Simulation summary

rock-salt-structured MgO with Mg-site Cd substitution (4 in 16 f.u.), single SQS, zero stress, space group P1, pseudocubic axes with a ≤ b ≤ c by PBEsol on r2SCAN+rVV10 geometries (remark: not checked against measurements) => mean Born effective charge of Cd along a 2.18 e, mean Born effective charge of Cd along b 2.17 e, mean Born effective charge of Cd along c 2.26 e, mean Born effective charge of Mg along a 2.08 e, mean Born effective charge of Mg along b 2.08 e, mean Born effective charge of Mg along c 2.05 e